Calculated properties

optB88-vdW on rev-vdW-DF2 geometries gives an ordered monolayer of the thiol C11H24OS (R-SH → RS* + ½ H2, R = 11-hydroxyundecyl) on bare W(110) (3.54 molecules per nm², 1 per cell) (remark: not checked against measurements) a reaction energy per molecule relative to the uncoated surface and gas-phase molecules (negative = favorable) of -3.69 eV.

r²SCAN+rVV10 on rev-vdW-DF2 geometries predicts that an ordered monolayer of the thiol C12H10S (R-SH → RS* + ½ H2, R = biphenyl-4-yl) on bare Cu(100) (4.51 molecules per nm², 2 per cell) (remark: not checked against measurements; without the metal adatoms that real thiolates bind) has a reaction energy per molecule relative to the uncoated surface and gas-phase molecules (negative = favorable) of -2.48 eV.

r²SCAN+rVV10 on rev-vdW-DF2 geometries gives an ordered monolayer of the thiol C6H6S (R-SH → RS* + ½ H2, R = phenyl) on bare Ru(0001) surface (4.54 × 10¹⁴ molecules/cm², 2 per cell) (remark: not checked against measurements) a reaction energy per molecule relative to the uncoated surface and gas-phase molecules (negative = favorable) of -2.65 eV and a work function Φ of the uncoated substrate of 5.16 eV.

rev-vdW-DF2 gives an ordered monolayer of the sulfonic acid C12H26O3S (R-SO3H → RSO3* + H*, R = dodecyl, H* on a surface anion) on bare α-Al2O3(0001) (5.11 molecules per nm², 1 per cell) (remark: not checked against measurements) a reaction energy per molecule relative to the uncoated surface and gas-phase molecules (negative = favorable) of -3.26 eV and an area-normalized reaction energy with respect to the uncoated substrate and the vapor (negative values favorable) of -16.7 eV/nm².

BEEF-vdW on rev-vdW-DF2 geometries gives an ordered monolayer of the carboxylic acid C12H24O2 (R-COOH → RCOO* + H*, R = undecyl, H* on a surface anion) on bare monoclinic HfO2(-111) (4.58 molecules per nm², 2 per cell) (remark: not checked against measurements) a reaction energy per molecule relative to the uncoated surface and gas-phase molecules (negative = favorable) of -2.14 eV.